According to DFT (PBE), PdIrCo3 (P2/m) (remark: doubtful: it includes the strain energy of another functional's geometry) has an enthalpy of mixing ΔH$_{mix}$ from the R-3m end members Ir$_{2}$Co$_{3}$ and Pd$_{2}$Co$_{3}$ of 27.97 meV atom⁻¹.